compound	space group	system	method	remark	result
transition state for diffusion of H into the Si/Ti-terminated C54-TiSi2(131) surface	-	axes a < b < c, 1.4 H atoms/nm², between its most stable site up to 2.15 Å deep and that 2.15 to 4.3 Å deep	rev-vdW-DF2	-	largest displacement of a host atom 0.86 Å; strain energy of the host lattice 0.53 eV
luzonite Ga3AlAs4	-	Bi on Al's site, an ordered alloy	DD-RSH-CAM	-	zero phonon line (hole capture at charge 0) 1.01 eV; relaxation energy (hole capture at charge 0) 0.11 eV; emission peak if radiative (hole capture at charge 0) 0.90 eV; emission width at 300 K (hole capture at charge 0) 0.18 eV
CH2CCHCC adsorbed on η2-CuAl(001) terminated by Al and Cu (axes b < c < a)	-	-	optB88-vdW//rev-vdW-DF2	the same calculation in rev-vdW-DF2 missed its lab check	formation energy (against CH4(g) and H2(g)) 6.39 eV
β-Si3N4	P63/m	Pb on Si's site, charge -1, spin 1/2, about Cs symmetry	DD-PBE0 on HSE06 geometries	this charge is never the stable one	net spin on all the N atoms 0.65 electrons; net spin on all the Pb atoms 0.29 electrons; net spin on all the Si atoms 0.06 electrons
gas-phase conversion of In(CH3O)2(CH3) to In(CH3O)3 via protonolysis by CH3OH with release of CH4	-	-	transition-state theory with Eckart tunneling on CCSD(T)//ωB97X-D3(BJ)	the same calculation in ωB97M-V missed its lab check on rates; its basis overbinds saddles with such heavy atoms, so the barrier is probably too low	log10 of the rate constant in cm³ molecule⁻¹ s⁻¹ (100 °C, high-pressure limit) -23.8; log10 of the rate constant in cm³ molecule⁻¹ s⁻¹ (200 °C, high-pressure limit) -21.9; log10 of the rate constant in cm³ molecule⁻¹ s⁻¹ (300 °C, high-pressure limit) -20.7; log10 of the rate constant in cm³ molecule⁻¹ s⁻¹ (400 °C, high-pressure limit) -19.7
fluorinated anatase TiO2(101) surface bearing 10.3 F per nm²	-	reaction Ti(NMe2)2* + F* + HNMe2(g) → Ti(NMe2)3* + HF(g) at a top Ti atom (originally bonded to 4 O and 2 F), 1.16 nm² surface cell	r2SCAN+rVV10	not checked against measurements; a state may be metastable	reaction energy of the ligand's uptake 1.94 eV
amorphous gallium zinc oxide with an atomic Ga:Zn ratio of 5:1	-	Ga atom (bonded to 4 O; 3.51 Å from the defect) at an O vacancy holding one H (charge -1; as H on metal; the missing O was bonded to 2 Ga and 2 Zn; nearest metals Zn at 1.6 Å, Ga at 1.8 Å, Ga at 2.1 Å, Zn at 2.2 Å and Ga at 3.2 Å)	HSE06 on r2SCAN geometries	such values missed their lab check; a learned potential made the glass; metals trap two of the electrons	quadrupole coupling C_Q of ⁷¹Ga 16.1 MHz
BAs (F-43m) with Sn on 3.12% of the B sites (1.1×10²¹ cm⁻³)	-	periodic array of neutral dopants, at the undoped r2SCAN lattice, no spin-orbit coupling	DFT-r2SCAN	not checked against measurements	computed band gap of the undoped host 1.364 eV
bixbyite In2O3	-	N_O-N_O pair, charge +2, spin 1, about C2 symmetry, nucleus: O with 4 In at 2.10 to 2.28 Å, 3.25 Å from the atom with the most spin, mean of 2 alike	DFT-HSE06	-	principal ¹⁷O hyperfine value (smallest in size) -3.20 MHz; principal ¹⁷O hyperfine value (middle in size) -3.29 MHz; principal ¹⁷O hyperfine value (largest in size) -7.01 MHz; core-polarization part of the isotropic ¹⁷O hyperfine coupling 0.85 MHz
MgO	Fm-3m	S on O's site, charge +1, spin 1/2, about D2h symmetry, nucleus: Mg with 6 O at 2.10 to 2.11 Å, 3.63 Å from the atom with the most spin, mean of 4 alike	DFT-HSE06	the isotropic part lacks core polarization	principal ²⁵Mg hyperfine value (smallest in size) 0.36 MHz; principal ²⁵Mg hyperfine value (middle in size) 0.55 MHz; principal ²⁵Mg hyperfine value (largest in size) 0.61 MHz
diamond cubic Si	Fd-3m	As on Si's site next to S on Si's site, in its lowest form at each charge	DFT-r2SCAN	-	lowest principal value of the elastic dipole (positive if it expands the crystal) (charge 0) -2.5 eV; middle principal value of the elastic dipole (positive if it expands the crystal) (charge 0) -2.5 eV; highest principal value of the elastic dipole (positive if it expands the crystal) (charge 0) 9.2 eV
amorphous 4:2:3 indium-gallium-zinc oxide	-	O atom (bonded to 1 In, 1 Ga and 1 Zn; 3.23 Å from the defect) at an O vacancy with one H 3.7 Å away (charge -1; as H on metal; the missing O was bonded to 1 In, 1 Ga and 2 Zn; the metals nearest to the vacant site are Zn at 1.6 Å, In at 2.0 Å, In at 2.2 Å, Zn at 2.3 Å and Ga at 3.0 Å)	DFT-r2SCAN	not checked against measurements; a learned potential made the glass; it may ionize in a larger cell; metals trap two of the electrons, and in HSE06 such forms are almost never as stable as charge +1; without the cell's charged background, about 0.2 eV higher per unit of positive charge; with the core hole its sign may differ	initial-state O 1s binding-energy shift (relative to its element's mean in the defect-free film) -0.33 eV; initial-state O 1s binding-energy shift (relative to the same atom without the defect) 0.17 eV